DFT (r2SCAN) predicts that the (11$\bar{2}$0) face of Co$_{4}$Pt$_{2}$Cu (#166) (5.2 Å thick film) has a theoretical band gap of 0.00 eV. hybrid DFT (HSE06) gives PdPt$_{5}$Cu$_{4}$ (#10) a heat of formation of -0.11 eV atom⁻¹. MS-PBEl gives the (110) face of Sc$_{3}$Te$_{2}$S$_{2}$ (#12) (10.7 Å thick film) (remark: doubtful: it includes the strain energy of another functional's geometry) a surface energy σ of 0.55 J/m2. HSE06+D3(BJ) predicts that Cl substituting for Se (site 2 of 6) in HfZrTaSe6 (P3m1) (1 in 24) has an average DOS within approximately ±0.4 eV of the Fermi level of 0.291 states/eV per atom. N12 gives neutral antisite palladium on the tellurium sublattice (Pd$_{Te}$) in Cs$_{2}$PdSeTe (#44) (35-atom host supercell, chemical potentials taken from the elemental phases) (remark: doubtful: it includes the strain energy of another functional's geometry) a formation energy of 2.41 eV. DFT-PBEsol gives Sc$_{3}$NiIn$_{2}$ (#123) a V/N of 19.5 Å³ per atom. hybrid DFT (HSE06) predicts that Nb$_{12}$Al$_{13}$Co (#1) (middle one of the dopant pairs) (remark: doubtful: it includes the strain energy of another functional's geometry) has a pairwise interaction energy ΔE$_{int}$ (positive = repulsive) of 0.400 eV. DFT (r2SCAN) gives BaCoSe$_{2}$O$_{8}$ (#12) (remark: doubtful: two programs disagree under PBEsol) a β angle of the conventional unit cell of 96.36 deg. DFT (r2SCAN) predicts that a neutral La vacancy (next to 3 S and 3 Se) in La8AsSe4S3 (R-3m) (32-atom cell) has an average DOS within approximately ±0.4 eV of the Fermi level of 0.476 states/eV per atom. DFT-PBEsol gives Ca$_{3}$FeO$_{4}$ (#221) a heat of formation of -2.41 eV atom⁻¹. hybrid DFT (HSE06) gives the neutral antimony vacancy (V$_{Sb}$) in Sc$_{6}$Sb$_{2}$P (#189) (27 atoms per supercell) (remark: doubtful: the average over energy may be far from the value at the Fermi level itself, and can even change the other way) an average DOS within approximately ±0.4 eV of the Fermi level of 0.712 states/eV per atom. DFT (r2SCAN) predicts that Fe$_{13}$Ir$_{3}$ (#123) has a length of lattice vector a of 5.849 Å and a c lattice constant of 5.833 Å. MACE-MPA-0 (machine-learned potential) predicts that wurtzite BeSe (#186) has a V/N of 17.9 Å³ per atom. DFT-PBEsol gives a (0001)-oriented slab of BaPb$_{3}$ (thickness of about 14 Å, with substitution of the outermost Pb by In) an average DOS within approximately ±0.2 eV of the Fermi level of 0.788 states/eV per atom. r2SCAN+rVV10 predicts that ZrMoTe4 (Cm) has a length of lattice vector a of 14.00 Å, a unit-cell edge length b of 3.716 Å, a c lattice constant of 6.475 Å, a crystal density of 6.976 g/cm³, an average nearest-neighbour interatomic distance of 2.776 Å and a β angle of the conventional unit cell of 99.69 deg. hybrid DFT (HSE06) gives the (10$\bar{1}$0) face of LiF$_{2}$H (#166) (5.2 Å thick film) a theoretical band gap of 8.32 eV. DFT (r2SCAN) gives neutral antisite cobalt on the silicon sublattice (Co$_{Si}$) (site 2 of 3) in Co$_{2}$WSi$_{3}$ (#115) (24-atom host supercell, chemical potentials taken from the elemental phases) a formation energy of 2.70 eV. DFT (LDA) predicts that a sheet of GeSbTe3 (R3m) (2 layers) (remark: doubtful) has a vacuum work function of 4.97 eV. hybrid DFT (HSE06) gives a magnesium atom occupying a calcium lattice site (Mg$_{Ca}$) in SrCa$_{2}$As$_{2}$ (#164) (sublattice concentration 1/12) a theoretical maximum gap around the Fermi energy of 2.160 eV and a theoretical ε(lowest unoccupied) − ε(highest occupied) of 2.160 eV. MACE-MPA-0+D3(BJ) (machine-learned potential) gives the (11$\bar{2}$0) face of Mg$_{2}$Zn$_{3}$S$_{4}$Te (#160) (7.9 Å thick film) a surface energy σ of 0.49 J/m2. DFT (LDA) gives the (110) surface of YScRhPt (P4mm) (9.4 Å film) (remark: doubtful: it includes the strain energy of another functional's geometry) a surface energy σ of 1.44 J/m2. DFT (r2SCAN) gives Ba2SiTe4 (P21/m) an incompressibility of 24 GPa. hybrid DFT (HSE06) predicts that Sc$_{5}$CO$_{5}$ (#12) (remark: doubtful: it includes the strain energy of another functional's geometry) has a heat of formation of -2.99 eV atom⁻¹. DFT (r2SCAN) predicts that a palladium atom occupying a magnesium lattice site (Pd$_{Mg}$) in wurtzite MgTe (sublattice concentration 1/36) has a net spin magnetization integrated over the cell of 2 Bohr magnetons and a maximum local spin moment of 0.776 Bohr magnetons.